Simulation summary

an N vacancy near the interface of Al2O3 on GaN(0001), 1.5 Å into the GaN from interface 1, the Ga face, (0001), of GaN against Al2O3 by DFT-HSE06 (remark: one site in one model; the defect moves or rebonds away from this site; includes a wider rearrangement of the stack; this method missed its lab check) => Fermi level position above the GaN VBM where the stable charge state changes between +3 and +1 1.71 eV
gallium vacancy near the interface of Al₂SiO₅ with the (0001) surface of GaN, d = 6.1 Å from interface 1 into GaN, (0001) Ga-face of GaN abutting Al₂SiO₅, NN: 4 N by DFT-HSE06 (remark: one site in one model; a metastable level; the defect moves or rebonds away from this site; not converged with the cell's size; this method missed its lab check) => Fermi level position above the GaN VBM where the stable charge state changes between +3 and 0 1.14 eV
interstitial oxygen near the interfaces of SiO₂ with the two polar faces of GaN, 5.1 Å into the GaN from interface 2, the N face, (000-1), of GaN against SiO2, bonded to 4 Ga at charge +2, bonded to 3 Ga at charge -2 by HISS (remark: one site in one model; a metastable level in HSE06; includes a wider rearrangement of the stack; the defect moves or rebonds away from this site; the same calculation in HSE06 missed its lab check) => Fermi level position above the GaN VBM where the stable charge state changes between +2 and 0 1.99 eV
an N vacancy near the interface of HfO2 on GaN(0001), 0.9 Å into the GaN from interface 2, the N face, (000-1), of GaN against HfO2, at a site bonded to 3 Ga + 1 Hf by TASK (remark: one site in one model; a metastable level in HSE06; the same calculation in HSE06 missed its lab check) => Fermi level position above the GaN VBM where the stable charge state changes between +1 and 0 2.34 eV, Fermi level position above the GaN VBM where the stable charge state changes between 0 and -1 2.30 eV, Fermi level position above the GaN VBM where the stable charge state changes between -2 and -3 3.01 eV
O on N's site with added H near the interface of Si3N4 on the polar faces of GaN, 1.4 Å into the GaN from interface 1, the Ga face, (0001), of GaN against Si3N4 by TASK (remark: one site in one model; a metastable level in HSE06; includes a wider rearrangement of the stack; the same calculation in HSE06 missed its lab check) => Fermi level position above the GaN VBM where the stable charge state changes between +1 and 0 0.12 eV
Ga vacancy near the interface of coherently strained Al₀.₅Ga₀.₅N on GaN(0001), d = 1.0 Å from interface 1 into GaN, (0001) Ga-face of GaN abutting Al₀.₅Ga₀.₅N, NN: 4 N by HISS (remark: one site in one model; a metastable level in HSE06; the defect moves or rebonds away from this site; a broken-symmetry spin state; the same calculation in HSE06 missed its lab check) => Fermi level position above the GaN VBM where the stable charge state changes between +2 and +1 0.26 eV